Simulation summary

HSE06 predicts that Ge incorporated on the N sublattice (Ge_N) in wurtzite gallium(III) nitride (charge +1, spin 1, about C3v symmetry, nucleus: Ga with 3 N at 1.94 Å and 1 Ge at 2.26 Å, 2.26 Å from the atom with the most spin) (remark: the isotropic part lacks core polarization) has a principal ⁶⁹Ga hyperfine value (smallest in size) of -56.4 MHz, a principal ⁶⁹Ga hyperfine value (middle in size) of -56.4 MHz and a principal ⁶⁹Ga hyperfine value (largest in size) of -62.2 MHz.